Crystal	Space group	Method	Current spin polarisation (positive for majority spin) [%]
Y3Pt4Si4	Immm	DFT-r2SCAN	0.0
NaCu3Co4O12	Im-3	DFT-r2SCAN	-100
As	P2/m	DFT-r2SCAN	0.0
MnRuAl	Cmmm	DFT-r2SCAN	38
ThIr3Si2	P6/mmm	DFT-r2SCAN	0.0
KCo4O8	I4/m	DFT-r2SCAN	0.0
AuIn2	Fm-3m	DFT-r2SCAN	0.0
LaRuSi	P4/nmm	r²SCAN+rVV10	0.0